DFT results

FeNi5W2 [I4/mmm, #139]
functional: PBEsol
remark: doubtful: the cell and its end members may not have kept one structure
ΔH_mix relative to Fe3W (Pm-3m) and Ni3W (Pm-3m): -65.81 meV per atom